First-principles data

compound & case & functional & remark & result \\
\hline
gas-phase ligand-exchange reaction IrF6 + AlH3 → IrHF5 + AlH2F & - & ωB97M-V//ωB97X-D3(BJ) & not checked against measurements; strong spin-orbit coupling is left out & enthalpy change of the reaction at 298 K -203.9 kJ/mol; reaction Gibbs energy Δ_rG at 100 °C and 1 bar -220.8 kJ/mol; reaction Gibbs energy Δ_rG at 200 °C and 1 bar -224.8 kJ/mol; reaction Gibbs energy Δ_rG at 300 °C and 1 bar -228.7 kJ/mol; reaction Gibbs energy Δ_rG at 400 °C and 1 bar -232.6 kJ/mol \\
plasma-free, thermal ALD of MnP-type RhSi on its own Si-terminated (011) face (indexed with b < a < c), dosing CpRh(η2-C2H4)2 before SiH3CH3 & doses: 10 Pa for 2 s then 100 Pa for 10 s, with 5 s purges & a mean-field microkinetic model on optB88-vdW//rev-vdW-DF2 (worse than guessing on published processes) & this model missed its lab check; the model has no sink for the precursor's carbon, so any that stays limits growth & minimum temperature of the ALD window, scanned from 50 to 400 °C 375 °C \\